DFT results

We ran r2SCAN+U on LiFe2OF5 in Pc and found that its calculated min. direct gap is 3.19 eV.